Simulation summary

1. Al1 Ga4 In1 Sb6 in Cm, (010) surface, d_slab = 13.1 Å: HSE06 hybrid DFT electron affinity 3.75 eV
2. Ag1 Cl3 Mg1 in R-3, (11-20) surface, d_slab = 13.0 Å: DFT-LDA electron affinity 4.56 eV
3. Ag6Zn6Sn in C2/m, neutral Ag vacancy (site 1 of 3), 26-atom cell, from the pure elements: HSE06 hybrid DFT (remark: doubtful: it includes the strain energy of another functional's geometry) energy of formation 0.65 eV
4. As1 Ga2 In2 P3 in Cmm2: HSE06 hybrid DFT G_VRH 42.55 GPa, isotropic Poisson ratio (VRH) 0.273, empirical Vickers hardness estimate 6.425 GPa, polycrystalline longitudinal sound velocity 5.354 km s⁻¹, polycrystalline transverse sound velocity 2.993 km s⁻¹, Debye temperature from elastic wave velocities 346.5 K